DFT results

Crystal	Symmetry	Method	Remark	Energy of mixing ΔE_mix (reference states: NiAl and RhAl, both in space group Pm-3m) [meV/atom]
Ni3RhAl4	Im-3m	LDA (VWN)	doubtful: it includes the strain energy of another functional's geometry	40.10